When a Se-vacancy complex in diamond cubic elemental silicon (charge +1, spin 1/2, about Cs symmetry, nucleus: Si with 4 Si at 2.35 to 2.36 Å, 3.83 Å from the atom with the most spin, mean of 2 alike) is calculated with DD-PBE0 on HSE06 geometries (remark: the isotropic part lacks core polarization), the isotropic ²⁹Si hyperfine coupling a is -25.5 MHz and the axial ²⁹Si hyperfine coupling b (A∥ = a + 2b) is -4.83 MHz.